ordered BeSn0.5Ge0.5P2 (I-4), -1.5% (001) biaxial strain, out-of-plane dimension fixed / DFT-PBEsol / wavenumber of the lowest-lying optical phonon at the Brillouin zone centre (negative if imaginary) 108.8 cm^-1
PdIn (Pm-3m), uniaxial [111] strain of +0.75% / DFT-PBEsol / wavenumber of the lowest-lying optical phonon at the Brillouin zone centre (negative if imaginary) 138.3 cm^-1
Sr2AuP (R3m) / DFT-PBEsol / wavenumber of the lowest-lying optical phonon at the Brillouin zone centre (negative if imaginary) 60.59 cm^-1
ZrAuIn (F-43m) / DFT (r2SCAN) / wavenumber of the lowest-lying optical phonon at the Brillouin zone centre (negative if imaginary) 153.6 cm^-1 / mean κ_lat (T = 300 K) 12.83 W/(m K) / directionally averaged lattice thermal conductivity at 300 K without isotope scattering 12.94 W/(m K)
SrNiAuCd (R3m) / DFT-PBEsol / wavenumber of the lowest-lying optical phonon at the Brillouin zone centre (negative if imaginary) 69.91 cm^-1
HfTiTaSn (P4mm) / DFT-PBEsol / wavenumber of the lowest-lying optical phonon at the Brillouin zone centre (negative if imaginary) 127.1 cm^-1 / ρab (phonon-limited, 300 K) 32.86 micro-ohm cm / c-axis ρe-ph at 300 K 39.63 micro-ohm cm / e-ph coupling constant 0.426 / conduction-electron mean free path at 300 K 4.278 nm
W2Pt3 (I4/mmm), at the lattice parameters of Cr2Pt3 / PET-OMat-S (machine-learned potential) / wavenumber of the lowest-lying optical phonon at the Brillouin zone centre (negative if imaginary) 89.24 cm^-1
Be3Cd3SeTe5 (P3m1) / PET-MAD-S 1.6 (machine-learned potential) / wavenumber of the lowest-lying optical phonon at the Brillouin zone centre (negative if imaginary) 22.27 cm^-1